Simulation summary

## rhombohedral perovskite LaGaO₃, external pressure of 3 GPa
HSE results
unit-cell parameter a: 5.504 Å
unit-cell parameter c: 13.25 Å
ρ: 7.354 g/cm3
mean NN distance: 2.053 Å
shortest Ga–X distance (X in the first shell): 1.967 Å
distance from Ga to its farthest first-shell neighbor: 1.967 Å
experiment: LaGaO3 (perovskite, Pnma) at ambient pressure: density 7.208 g/cm³ (from unit-cell volume); LaGaO3 (trigonal, R-3c) at ambient pressure: a = 5.543, c = 13.437 Å

## Ti₅Te₄ [I4/m], external pressure of 0.5 GPa
r²SCAN results
unit-cell parameter a: 10.18 Å
unit-cell parameter c: 3.746 Å
ρ: 6.420 g/cm3
mean NN distance: 2.792 Å
shortest Te–X distance (X in the first shell): 2.779 Å
distance from Te to its farthest first-shell neighbor: 2.899 Å
experiment: Ti5Te4 (tetragonal, I4/m) at ambient pressure: a = 10.164, c = 3.772 Å